First-principles data

When the reaction O-VOCl2* + H2O → O-VCl2(OH)2* (addition across a double bond; following O-H* + VOCl3 → O-VOCl2* + HCl; the grafted V is bonded to one O of the surface) on α-cristobalite SiO2(101) with 4.9 single silanols per nm² (1.63 nm² cell) is calculated with HSE06-D3(BJ)//r²SCAN+rVV10 (remark: not checked against measurements), the activation barrier relative to the adsorbed state is 1.29 eV, the saddle-point energy relative to the separated reactants is 0.56 eV and the reverse barrier is 0.05 eV.

We ran r²SCAN ΔSCF on the complex formed by antisite silicon on the hafnium sublattice and hydrogen in an interstitial position in HfSiO₄ in I4₁/amd (charge +1, atom: Si with 5 O at 1.69 to 1.96 Å and 1 Si at 2.53 Å, part of the defect) (remark: such values missed their lab check; the frozen core may make Si's shifts 10 to 20% too large) and found that its Si 2p core-level shift (CLS) referenced to the ideal bulk crystal is 2.64 eV, its initial-state component of the silicon 2p XPS chemical shift, referenced to the defect-free host is 2.86 eV and its final-state relaxation contribution to the Si 2p BE shift from the perfect-lattice value is -0.22 eV.

When beryllium on the silicon site in 3C-SiC in F-43m (3C polytype, charge 0, spin 1, about C2v symmetry, nucleus: C with 4 Si at 1.89 to 1.90 Å, 3.0 Å from the atom with the most spin, mean of 2 alike) is calculated with r²SCAN on HSE06 geometries, the local spin population from Voronoi analysis is 0.051 electrons.

We ran r²SCAN+rVV10 on Hf on Mg's site in Mg3CdTe4 in P-43m (an ordered alloy) and found that its shortest Hf–Te separation, defect charge +2 is 2.76 Å, its off-centre displacement of the Hf atom at charge +2 is 0.01 Å, its shortest Hf–Te separation, defect charge +1 is 2.80 Å, its off-centre displacement of the Hf atom at charge +1 is 0.01 Å, its shortest Hf–Te separation, defect charge -1 is 2.82 Å and its off-centre displacement of the Hf atom at charge -1 is 0.41 Å.